Simulation summary

[DFT-r2SCAN] Bi2CuO4 (I4cm), (100) surface, ending in half a plane of Cu over O: Cu magnetic moment (topmost sites, within atomic spheres) = 0.63 μ_B
[DFT-r2SCAN] tetragonal Zr₂FeNiIr₂Al₂ (P4̄m2), (001) surface plane, outermost layer a half-occupied layer of NiIr, subsurface ZrAl: Fe magnetic moment (topmost sites, within atomic spheres) = 1.98 μ_B
[DFT-r2SCAN] cubic BaScO₃ (Pm3̄m), (110) surface plane, outermost layer a half-occupied layer of O, subsurface BaScO: O magnetic moment (topmost sites, within atomic spheres) = 0.76 μ_B
[DFT-r2SCAN] L12 VCo₃, (110) surface plane, outermost layer a half-occupied layer of Co, subsurface VCo: Co magnetic moment (topmost sites, within atomic spheres) = 1.78 μ_B, V magnetic moment (topmost sites, within atomic spheres) = 1.76 μ_B
[r2SCAN+rVV10] C6H6Cl2FeN2S2 (C2/c), (100) surface, ending in H over C: Fe magnetic moment (topmost sites, within atomic spheres) = 3.43 μ_B
[DFT-r2SCAN] triclinic GaV₂O₅ (P1̄), (010) surface plane, outermost layer 2 O, subsurface 2 O and GaVO₂: V magnetic moment (topmost sites, within atomic spheres) = 0.81 μ_B
[DFT-r2SCAN] orthorhombic MnPt₃O₆ (Cmmm), (100) surface plane, outermost layer a half-occupied layer of O, subsurface a half-occupied layer of Pt, a half-occupied layer of O and MnPtO₂: Mn magnetic moment (topmost sites, within atomic spheres) = 3.45 μ_B
[DFT-r2SCAN] triclinic Ba₁₀Cu₅O₁₇ (P1̄), (010) surface plane, outermost layer a half-occupied layer of Cu, subsurface O, Ba and O: Cu magnetic moment (topmost sites, within atomic spheres) = 0.36 μ_B
[r2SCAN+U] triclinic SrCo₂(PO₄)₂ (P1̄), (010) surface plane, outermost layer O, subsurface Co: Co magnetic moment (topmost sites, within atomic spheres) = 2.48 μ_B
[r2SCAN+U] monoclinic Sr₃Fe₂WO₉ (C2/m), (110) surface plane, outermost layer a half-occupied layer of Fe, subsurface O (out of SrO₃), a half-occupied layer of Fe, SrO₂ (out of SrO₃), a half-occupied layer of Fe and SrO: Fe magnetic moment (topmost sites, within atomic spheres) = 3.42 μ_B
[r2SCAN+rVV10] monoclinic CuMnTe₄ (P2/m), (100) surface plane, outermost layer Te, subsurface Te and CuMn: Mn magnetic moment (topmost sites, within atomic spheres) = 3.84 μ_B
[DFT-r2SCAN] tetragonal TbMnSi (P4/nmm), (103) surface plane, outermost layer Si, subsurface Tb, Mn and Si (remark: 4f moments left out): Mn magnetic moment (topmost sites, within atomic spheres) = 3.63 μ_B
[r2SCAN+rVV10] triclinic C₂H₂₀CuLi₂N₆O₂₂P₆ (P1̄), (101̄) surface plane, outermost layer O (out of HNO₂), subsurface O (out of HP₂O₃), H (out of HO), H, O (out of HO), H, HP₂O₂ (out of HP₂O₃), HNO (out of HNO₂) and O: Cu magnetic moment (topmost sites, within atomic spheres) = 0.75 μ_B
[r2SCAN+U] NaCaMn2(HPO4)2(PO4) (C2/c), (010) surface, ending in half a plane of H4O4 over Na: Mn magnetic moment (topmost sites, within atomic spheres) = 4.12 μ_B
[r2SCAN+U] monoclinic Sr₃NiScO₆ (C2/c), (001) surface plane, outermost layer a half-occupied layer of Ni, subsurface O: Ni magnetic moment (topmost sites, within atomic spheres) = 1.51 μ_B
[r2SCAN+U] trigonal Cu₂GaCrO₄ (P3̄m1), (101̄0) surface plane, outermost layer CuO₂, subsurface GaCr: Cr magnetic moment (topmost sites, within atomic spheres) = 2.37 μ_B